Calculated properties

[r2SCAN] Nb4C3Si (space group P63/mmc), Hf substituting for Nb (3-fold site), 4.17% Hf: unit cell dimension a = 3.189 Å, c-axis lattice parameter = 22.95 Å, ⟨d⟩ from the doped site to its 3 NNs = 2.233 Å, volumetric strain based on volume per atom = 0.466 %
[PBE] LiMg₃Ag₄ (space group Im-3m), Al substitutional on Li (Al_Li), 1 of 4 replaced: unit cell dimension a = 6.604 Å, ⟨d⟩ from the doped site to its 8 NNs = 2.815 Å, volumetric strain based on volume per atom = -0.237 %